{"compound": "amorphous In-Ga-Zn-O (In:Ga:Zn = 2:1:3)", "system": "Zn atom (bonded to 4 O; 2.61 Å from the defect) at interstitial H (charge +1; as a hydroxyl; nearest metals Ga at 2.4 Å, In at 2.5 Å, Zn at 2.6 Å, Zn at 2.7 Å and In at 3.2 Å)", "method": "HSE06 on r2SCAN geometries", "remark": "such values missed their lab check; a learned potential made the glass; includes a lasting rearrangement of the glass", "quadrupole coupling C_Q of ⁶⁷Zn [MHz]": -17.5}
{"compound": "OH-terminated m-HfO2(-111) (terminal OH: 2.3 nm⁻², bridging OH: 2.3 nm⁻²)", "system": "surface Hf atom (bonded to 6 O, and to O of the adsorbate; 1.5 Å below the adsorbate-free surface's top heavy atom; one of 2 alike) beside intact adsorbed Hf(OiPr)4, 0.57 nm⁻² coverage", "method": "r2SCAN+rVV10", "shortest bond length Hf-O [Å]": 2.02, "longest bond length Hf-O [Å]": 2.25, "bond length Hf-O (to the adsorbate) [Å]": 2.14}
{"compound": "NbN", "space_group": "P-6m2, No. 187", "system": "vacancy-mediated migration of Zr, Nb-site substitutional–vacancy pair, vacancy also on the Nb site", "method": "PBEsol on r2SCAN geometries", "remark": "not checked against measurements", "solute-vacancy binding energy (positive if they attract) [eV]": 0.35}
{"compound": "bulk SnF4", "space_group": "I4/mmm", "system": "etch reaction SnF4(s) + 4 CH3OH(g) → Sn(OCH3)4(g) + 4 HF(g)", "method": "HSE06-D3(BJ)//r2SCAN+rVV10", "remark": "only r2SCAN+rVV10 has a lab check's verdict", "overall reaction energy per atom removed [eV]": 2.87}
{"compound": "the aqueous oxidation of the Ge-H bond of GeH2(SiH3)-H (a cluster model of SiGe) by H2O2 with HF", "system": "3 further explicit waters, etchant at 1 mol/L, its parts already together, one-step oxidation", "method": "r2SCAN-D4/SMD//B3LYP-D4", "remark": "this method missed its lab check; the change with temperature is unreliable; B3LYP-D4 and ωB97M-V disagree, so the saddle may be misplaced; ωB97M-V's barriers for Ge and SiGe are far above those from measured etch rates", "log10 of the Eyring rate per bond in s⁻¹ (80 °C, 1 mol/L of preassociated etchant)": -0.9}
{"compound": "O_i near the a-Al2O3/a-InGa3Zn2O8 interface", "system": "at a depth of 5.4 Å in amorphous Al2O3 from interface 1, bonded to 1 Al + 1 O for q = 0 and to 3 Al for q = -2", "method": "HISS", "remark": "one site in one model; a metastable level in HSE06; the same calculation in HSE06 missed its lab check", "transition level above valence band of amorphous InGa3Zn2O8 (0/-1) [eV]": 3.32, "transition level above valence band of amorphous InGa3Zn2O8 (-1/-2) [eV]": 1.66}
{"compound": "low-cristobalite SiO2(101) (single-silanol coverage: 4.9 nm⁻²)", "system": "band of the symmetric Ir-C stretch of CH bonded to two C and Ir (mixed with the skeletal bend at CH bonded to two C and Ir; one mode per cell) at the reacting site after the step O-H* + Ir(EtCp)(cod) → O-Ir(cod)* + EtCpH (cod = 1,5-cyclooctadiene), cell area 1.6 nm²", "method": "rev-vdW-DF2", "remark": "not checked against measurements; the product may have lower forms", "infrared intensity (per cell, field normal to the surface) [km/mol]": 0.8}
{"compound": "GaAs(110) (clean surface)", "system": "etch step (*As)2(*AsH)GaCl → the surface without it + GaCl(g) (GaCl leaving; once the site has reacted with 1 HCl), 1.35 nm² surface cell", "method": "rev-vdW-DF2//r2SCAN+rVV10", "remark": "not checked against measurements; a spin crossing wasn't calculated; a structure isn't fully relaxed; it's only for a move to another site; the saddle may be that of another motion", "activation barrier [eV]": 2.27, "reverse barrier (from the adsorbed products) [eV]": 1.01}